formula & space group & case & theory & theoretical band gap [eV] \\
\hline
HfSe8V2Zr & P2/m & at a pressure of 4 GPa & v2-sregTM & 0.00 \\